Crystal, Space group, System, Method, Remark, Result
hexagonal Ru3Nb, "P63/mmc, #194", in the VRu3 lattice, DFT-LDA, -, average DOS within approximately ±0.2 eV of the Fermi level 1.181 states/eV per atom
trigonal MnSeF, "P3m1, #156", "+1.5% shear, axes [11-20] and [1-100]", DFT (r2SCAN), -, average DOS within approximately ±0.2 eV of the Fermi level 0.326 states/eV per atom; mean Fermi velocity ⟨v_F⟩ 3.193 10⁵ m/s; spin polarization ratio near the Fermi energy 99.99 %; maximum local spin moment 3.980 μ_B
tetragonal Ga2CuCaGe, "I4mm, #107", -, DFT (r2SCAN), -, average DOS within approximately ±0.2 eV of the Fermi level 0.202 states/eV per atom; direction-averaged Drude plasma frequency 5.294 eV; in-plane Drude plasma frequency 6.162 eV; Drude plasma energy ħω_p along the c axis 2.851 eV; direction-averaged ρλ 18.20 10⁻¹⁶ Ω m²; basal-plane resistivity scaling figure of merit (ρ_0λ) 13.56 10⁻¹⁶ Ω m²
tetragonal Mo2Si, "I4/mcm, #140", -, mBEEF, -, average DOS within approximately ±0.2 eV of the Fermi level 0.723 states/eV per atom
tetragonal PtRuSc2, "P4/mmm, #123", ε_biax = +2% in the (100) plane, SOGGA, doubtful, average DOS within approximately ±0.2 eV of the Fermi level 0.234 states/eV per atom; mean Fermi velocity ⟨v_F⟩ 5.199 10⁵ m/s
rhombohedral Sn2Pd3S2, "R-3m, #166", -, r2SCAN+D3(BJ), -, average DOS within approximately ±0.2 eV of the Fermi level 0.406 states/eV per atom
BaSn2, Fd-3m, -, MS-PBEl, doubtful, average DOS within approximately ±0.2 eV of the Fermi level 0.606 states/eV per atom
trigonal Y3N2, "P-3m1, #164", -, DFT (r2SCAN), -, average DOS within approximately ±0.2 eV of the Fermi level 0.296 states/eV per atom; direction-averaged Drude plasma frequency 3.231 eV; in-plane Drude plasma frequency 3.812 eV; Drude plasma energy ħω_p along the c axis 1.497 eV; direction-averaged ρλ 23.70 10⁻¹⁶ Ω m²; basal-plane resistivity scaling figure of merit (ρ_0λ) 17.02 10⁻¹⁶ Ω m²
orthorhombic AlGa2AsP4, "Amm2, #38", -, SCAN, -, average DOS within approximately ±0.2 eV of the Fermi level 0.185 states/eV per atom
hexagonal PtTi6Te2, "P-62m, #189", -, WC, -, average DOS within approximately ±0.2 eV of the Fermi level 0.735 states/eV per atom
trigonal TaNb2HfN4, "P3m1, #156", in the HfNb2VN4 lattice, hybrid DFT (HSE06), -, average DOS within approximately ±0.2 eV of the Fermi level 0.142 states/eV per atom
tetragonal CuPtMg2, "I4/mmm, #139", in the Mg2PtPd lattice, HSE12s, -, average DOS within approximately ±0.2 eV of the Fermi level 0.276 states/eV per atom; mean Fermi velocity ⟨v_F⟩ 11.67 10⁵ m/s